DFT results

We ran RPBE ΔSCF on r2SCAN+rVV10 geometries on a C atom (bonded to 2 H, C and S) of intact adsorbed EtSH on clean C54-TiSi2(001) slab (at a coverage of 0.64/nm²) (remark: not checked against measurements; the thin slab distorts; the surface is metastable, as it has a lower form) and found that its core-level C 1s binding-energy shift (relative to C bonded to 2 H, C and S in gaseous EtSH, after adding the adsorbate-free surface's work function) is -2.11 eV.